Compound & System & Theory & Remark & Result \\
\hline
SiMe3Cl adsorbed on fluorinated bixbyite In2O3(111), with 3.4 bridging F per nm² & molecular adsorption, coverage 0.56 nm⁻² & HSE06-D3//r²SCAN+rVV10 & not checked against measurements; at best metastable, as a reacted form is lower in r2SCAN+rVV10 & E_slab+ads − E_slab − E_ads,free -1.01 eV \\
SiClF3* on Si-terminated Mo5Si3(110) & - & r²SCAN+rVV10//rev-vdW-DF2 & the same calculation in rev-vdW-DF2 missed its lab check & chemisorption or physisorption energy (negative if bound) -0.31 eV; reaction energy of formation from gaseous HF, SiH4, HCl and H2 -5.28 eV \\
SiCl4 on an unpassivated Si0.5Ge0.5(100) film surface, buckled dimers, primitive (2×2) reconstruction & molecular adsorption, coverage 0.82 nm⁻² & HSE06-D3//r²SCAN+rVV10 & the same calculation in r2SCAN+rVV10 missed its lab check; one random arrangement of the alloy; at best metastable, as a reacted form is lower in r2SCAN+rVV10 & E_slab+ads − E_slab − E_ads,free -0.65 eV \\
SiH2 adsorbed on bare Si(100), with buckled dimers (p(2×2)) & coverage 0.85 per nm², intact & HSE06-D3//r²SCAN+rVV10 & the same calculation in r2SCAN+rVV10 missed its lab check & E_slab+ads − E_slab − E_ads,free -3.67 eV \\
EtSH adsorbed on hydroxylated bixbyite Y2O3(111), with 3.1 bridging OH per nm² & molecular adsorption, coverage 0.52 nm⁻² & RPBE-D3//r²SCAN+rVV10 & not checked against measurements; at best metastable, as a reacted form is lower in r2SCAN+rVV10 & E_slab+ads − E_slab − E_ads,free -0.74 eV \\
H2 adsorbed on the Ru (10-11) facet & - & optB88-vdW//rev-vdW-DF2 & the same calculation in rev-vdW-DF2 missed its lab check; some starts fell apart, so it may be short-lived & chemisorption or physisorption energy (negative if bound) -0.47 eV \\
W(CO)6 adsorbed on bare C54-TiSi2(001) & coverage 0.64 per nm², intact & r²SCAN+rVV10 & not checked against measurements; the thin slab distorts; the surface is metastable, as it has a lower form; at best metastable, as a reacted form is lower in r2SCAN+rVV10 & E_slab+ads − E_slab − E_ads,free -3.05 eV \\
SiMe3(OMe) adsorbed on bare RuAl(110) & molecular adsorption, coverage 1.00 nm⁻² & vdW-DF2 & the same calculation in r2SCAN+rVV10 missed its lab check; at best metastable, as a reacted form is lower in r2SCAN+rVV10 & E_slab+ads − E_slab − E_ads,free -0.58 eV \\
CF4/CoSi2(111), clean surface, Si-Co-Si trilayer termination & molecular adsorption, coverage 0.91 nm⁻² & vdW-DF2 & not checked against measurements & E_slab+ads − E_slab − E_ads,free -0.17 eV \\
H2O adsorbed on Cl-terminated Ge(100)-(2×1) with one Cl per dimer atom & molecular adsorption, coverage 0.78 nm⁻² & r²SCAN+rVV10 & not checked against measurements & E_slab+ads − E_slab − E_ads,free -0.58 eV \\
AlHMe2 adsorbed on α-cristobalite SiO2(101) with 4.9 single silanols per nm² & molecular adsorption, coverage 0.61 nm⁻² & rev-vdW-DF2//r²SCAN+rVV10 & the same calculation in r2SCAN+rVV10 missed its lab check; counts from the monomer, though the vapour can be largely dimers & E_slab+ads − E_slab − E_ads,free -1.19 eV \\
CHF3 adsorbate on non-crystalline HfO2 with an areal density of 6.7 OH groups per nm² & molecular adsorption, coverage 0.84 nm⁻² & r²SCAN+rVV10 & not checked against measurements; one small patch, and a learned potential made the glass & E_slab+ads − E_slab − E_ads,free -0.68 eV \\
Hf(OEt)4 adsorbed on Mo(110), with half a layer of O in threefold hollows (2×1) & molecular adsorption, coverage 0.55 nm⁻² & rev-vdW-DF2 & not checked against measurements; counts from the monomer, though the vapour can be largely dimers & E_slab+ads − E_slab − E_ads,free -2.68 eV \\
SiH4 adsorbed on a freestanding graphene sheet & molecular adsorption, coverage 0.77 nm⁻² & r²SCAN+rVV10 & not checked against measurements & E_slab+ads − E_slab − E_ads,free -0.21 eV \\
BF3 adsorbed on bare NiSi(010), in the setting Pnma, whose b is the shortest axis & coverage 0.89 per nm², intact & vdW-DF2 & not checked against measurements; the thin slab distorts; the surface is metastable, as it has a lower form; at best metastable, as a reacted form is lower in r2SCAN+rVV10 & E_slab+ads − E_slab − E_ads,free -0.20 eV \\
MeCpH adsorbed on Rh(111) & MeCpH: 1-methylcyclopentadiene & r²SCAN+rVV10//rev-vdW-DF2 & the same calculation in rev-vdW-DF2 missed its lab check; the slab's lower magnetic state isn't used & chemisorption or physisorption energy (negative if bound) -2.77 eV; formation energy relative to CH4(g) and H2(g) 4.54 eV \\
NF3 on β-Si3N4(0001) with surface coverages of 6.0 NH2/nm² and 6.0 NH/nm² & molecular adsorption, coverage 0.67 nm⁻² & ωB97M-V//r²SCAN+rVV10 & not checked against measurements & E_slab+ads − E_slab − E_ads,free -0.28 eV \\
SiBr4 adsorbed on the Si-terminated TiSi(210) surface (b < c < a) & - & r²SCAN+rVV10//rev-vdW-DF2 & the same calculation in rev-vdW-DF2 missed its lab check & chemisorption or physisorption energy (negative if bound) -0.76 eV; E_form (ref. HBr(g), SiH4(g), H2(g)) -3.89 eV \\
Ti(C6H6)2(ads) on TiN(100) with N/Ti termination & - & optB88-vdW//rev-vdW-DF2 & the same calculation in rev-vdW-DF2 missed its lab check & chemisorption or physisorption energy (negative if bound) -1.09 eV; formation energy relative to Ti(s), CH4(g) and H2(g) 11.43 eV \\
butanal adsorbed on hydroxylated anatase TiO2(001), with 4.7 terminal OH per nm² & coverage 0.78 per nm², intact & r²SCAN+rVV10 & not checked against measurements; the real surface's reconstruction is left out; at best metastable, as a reacted form is lower in r2SCAN+rVV10; a bond of the surface opens & E_slab+ads − E_slab − E_ads,free -0.85 eV \\
Hf(OtBu)4 adsorbed on W(110), with half a layer of O in threefold hollows (2×1) & molecular adsorption, coverage 0.59 nm⁻² & r²SCAN+rVV10 & not checked against measurements; at best metastable, as a reacted form is lower in r2SCAN+rVV10 & E_slab+ads − E_slab − E_ads,free -1.44 eV \\
CH3C(CH3)O adsorbed on Al-terminated γ-TiAl(110) & - & r²SCAN+rVV10//rev-vdW-DF2 & the same calculation in rev-vdW-DF2 missed its lab check; the slab's lower magnetic state isn't used & chemisorption or physisorption energy (negative if bound) -1.60 eV; E_form (ref. CH4(g), H2O(g), H2(g)) 1.63 eV \\
EtCpH adsorbed on Al/Ir-terminated IrAl(110) & EtCpH: 1-ethylcyclopentadiene & r²SCAN+rVV10//rev-vdW-DF2 & the same calculation in rev-vdW-DF2 missed its lab check & chemisorption or physisorption energy (negative if bound) -2.45 eV; formation energy relative to CH4(g) and H2(g) 5.57 eV \\
Hf(NEtMe)4 adsorbed on a free monolayer of MoS2 & molecular adsorption, coverage 0.72 nm⁻² & HSE06-D3//r²SCAN+rVV10 & not checked against measurements & E_slab+ads − E_slab − E_ads,free -1.23 eV \\